- tetragonal Y5Bi4S (No. 87): r2SCAN+rVV10 Y 4d electron count per atom (filled states) 2.0, Bi 6s electron count per atom (filled states) 1.6, centroid of the occupied Bi 6s PDOS (EF = 0) -11.32 eV, Bi 6p electron count per atom (filled states) 3.9, centroid of the occupied Bi 6p PDOS (EF = 0) -2.78 eV, S 3p electron count per atom (filled states) 4.8
- orthorhombic BaRh3Si6 (No. 63): DFT-r2SCAN imaginary part of the dielectric constant due to interband transitions at 3 eV 15, imaginary part of the dielectric constant due to interband transitions at 5 eV 11
- orthorhombic Ni2Cu3Al (No. 65): DFT-r2SCAN absorption cross section per particle volume (C_abs/V) for a small sphere immersed in water, 400 to 700 nm 17 μm²/μm³, absorption cross section per particle volume (C_abs/V) for a small sphere immersed in water, 700 to 1350 nm 4.9 μm²/μm³
- monoclinic K2ZnP4O12 (No. 9): DFT-r2SCAN O 2p electron count per atom (filled states) 5.1, O 2p-band center vs. VBM (occupied states) -2.78 eV
- triclinic C12H12BIN2O3 (No. 2): DFT-HSE06 calculated VBM–CBM gap 3.5 eV
- RbBiCuCl6 (C2): r2SCAN+U+rVV10 magnetization M 0.1 μ_B/atom
- hexagonal K5AuAs2 (No. 194): r2SCAN+rVV10 shifted to the HSE06 gap refractive index n (λ → ∞) 2.47, ε_inf 6.10, 589 nm refractive index 3.36, long-wavelength Δn 0.676, birefringence at 589 nm 1.880, direct absorption onset at α = 1 μm⁻¹ 1.58 eV
- orthorhombic La4SbAs2 (No. 63): r2SCAN+rVV10 logarithmic derivative of the magnetic moment with respect to volume 2.71, bulk modulus of elasticity 56.9 GPa
- Al2AmS4 (Cccm): DFT-r2SCAN Am local moment 6.63 μB
- CaIn4Bi2 (P21/c): r2SCAN+rVV10 ρλ along the worst axis 39.7 ×10⁻¹⁶ Ω m²
- cubic V6FeAl (No. 200): DFT-r2SCAN Fermi-level density of states 0.62 per eV per atom
- monoclinic Sc6NiGa3 (No. 11): DFT-r2SCAN bare plasma frequency ωpl 1.53 eV, r.m.s. Fermi speed 1.63 ×10⁵ m/s, product of resistivity and mean free path 37.5 ×10⁻¹⁶ Ω m², lowest Drude plasma frequency 1.28 eV, highest plasma frequency ωp in any direction 1.84 eV, resistivity × MFP along the best axis 28.7 ×10⁻¹⁶ Ω m²